Simulation summary

- Ca1 Ga1 Y1 (P63/mmc): DFT (r2SCAN) Bader volume averaged over Ca sites 15.7 Å³, Bader volume averaged over Y sites 20.2 Å³, Bader volume averaged over Ga sites 42.2 Å³
- Mo2Pd6Pt (C2/m): DFT (r2SCAN) formation energy -0.10 eV per atom
- ZnSnBr4 (C2/c): r2SCAN+rVV10 calculated Eg 3.12 eV
- C16H16O4S (P-1): r2SCAN+rVV10 per-atom electron population of the occupied C(2p) states 2.9, C 2p-band center vs. VBM (occupied states) -4.27 eV, per-atom electron population of the occupied H(1s) states 0.7, H 1s-band center vs. VBM (occupied states) -5.08 eV, per-atom electron population of the occupied O(2p) states 4.7, O 2p-band center vs. VBM (occupied states) -3.46 eV
- Mg1 O6 Rh3 (P2/m): DFT (r2SCAN) G-modulus 74.7 GPa, modulus of elasticity in tension 201 GPa, lateral contraction ratio ν 0.34, volumetric mass density 6.54 g/cm3, bulk modulus 209 GPa, universal anisotropy factor AU 0.74
- Tl2CdMoF6 (Fm-3m): r2SCAN+U VLT (10 nm film) 88 %, average interband dielectric loss factor ε″ over the 800–2500 nm band 4.4
- Na2 O13 Ti6 (C2/m): DFT (r2SCAN) band gap pressure coefficient 19.6 meV/GPa, calculated derivative of the band gap with respect to ln V -2.39 eV, calculated direct band gap deformation potential ∂Eg,dir/∂ln V -2.33 eV, bulk modulus 122 GPa
- F6 Ga1 Mg1 (Fm-3m): DFT (r2SCAN) magnetization 0.10 T, degree of spin polarisation at the Fermi energy -100 %